1. interstitial C at the asymmetric 35.4° grain boundary (1 -4 1)/(-11 -4 5) (Σ27) in fcc Rh, site ranked 3 of 129 from the most stable by a learned potential, 1.09 solute atoms per nm²: PBEsol + Landauer transport (remark: the same calculation in r2SCAN missed its lab check on pure metals' clean boundaries) specific resistance added to the clean boundary's 0.022 fΩ m², specific resistance 0.478 fΩ m², mean electron reflection probability (incident from the (1 -4 1) grain) 52.9 %, mean electron reflection probability (incident from the (-11 -4 5) grain) 52.5 %, Landauer conductance per area 1.104 ×10¹⁵ S/m²